Calculated properties

formula & symmetry & system & method & remark & result \\
\hline
tetragonal Sc$_2$Rh$_5$B$_2$Ge & P4/mbm & Ti incorporated on the Sc sublattice, substitution level 1/8 & DFT (PBEsol) & - & density of states within about 0.4 eV of the Fermi energy 0.311 states/eV per atom \\
Ir8Mg5CdSi2 & Amm2 & - & DFT (r2SCAN) & - & density of states within about 0.4 eV of the Fermi energy 0.338 states/eV per atom; formation energy referenced to the I4/mmm phases of Ir$_4$Cd$_3$Si and Ir$_4$Mg$_3$Si -9.608 meV per atom \\
rhombohedral Ru$_3$Sn$_2$S$_2$ & R-3m & - & optB88-vdW & - & density of states within about 0.4 eV of the Fermi energy 1.027 states/eV per atom \\
rhombohedral SrNi$_4$O$_8$ & R-3m & - & optB88-vdW & doubtful: the cell's symmetry or starting geometry may have kept it from a lower structure & density of states within about 0.4 eV of the Fermi energy 0.636 states/eV per atom; max. atomic spin moment m$_s$ 0.932 μB \\
hexagonal Hf$_2$S (dihafnium sulfide) & P6$_3$/mmc & Mo incorporated on the Hf sublattice, substitution level 1/16 & WC & - & density of states within about 0.4 eV of the Fermi energy 0.574 states/eV per atom \\
hexagonal Sc$_2$AsSb & P6$_3$/mmc & Sn incorporated on the Sb sublattice, substitution level 1/8 & hybrid DFT (HSE06) & - & density of states within about 0.4 eV of the Fermi energy 0.187 states/eV per atom \\
rhombohedral In$_2$TeSe & R-3m & - & hybrid DFT (HSE06) & - & density of states within about 0.4 eV of the Fermi energy 0.411 states/eV per atom \\
tetragonal Ba$_2$RuZnN & P4/mmm & F incorporated on the N sublattice, substitution level 1/6 & hybrid DFT (HSE06) & - & density of states within about 0.4 eV of the Fermi energy 0.448 states/eV per atom \\
monoclinic Hf$_3$Ru$_4$In & C2/m & - & hybrid DFT (HSE06) & - & density of states within about 0.4 eV of the Fermi energy 0.356 states/eV per atom \\
cubic WSTe & F-43m & As incorporated on the S sublattice, substitution level 1/16 & DFT (r2SCAN) & doubtful: the cells may differ in a second way, such as a distortion that only some of them made, so their differences needn't come from the stated change & density of states within about 0.4 eV of the Fermi energy 0.554 states/eV per atom \\
orthorhombic AuSn$_4$Sb$_5$ & Fmmm & - & hybrid DFT (HSE06) & - & density of states within about 0.4 eV of the Fermi energy 0.455 states/eV per atom \\
Ba2SmCu3O6 & P4/mmm & - & DFT (r2SCAN) & - & density of states within about 0.4 eV of the Fermi energy 0.579 states/eV per atom; DOS spin polarization near E$_F$ 39.50 %; max. atomic spin moment m$_s$ 4.885 μB \\
tetragonal Ba$_3$Ta$_2$O$_7$ & I4/mmm & neutral Ta-site vacancy, periodic cell with 24 atoms & hybrid DFT (HSE06) & - & density of states within about 0.4 eV of the Fermi energy 0.287 states/eV per atom \\
tetragonal Au$_9$CuIn$_2$ & P4/mmm & - & SOGGA11 & - & density of states within about 0.4 eV of the Fermi energy 0.317 states/eV per atom \\
cubic V$_2$MoIr & Fm-3m & - & DFT (PBEsol) & - & density of states within about 0.4 eV of the Fermi energy 1.134 states/eV per atom \\
orthorhombic Co$_2$NiCuAl$_4$ & Amm2 & neutral Al-site vacancy (site 2 of 2), periodic cell with 32 atoms & hybrid DFT (HSE06) & - & density of states within about 0.4 eV of the Fermi energy 0.333 states/eV per atom \\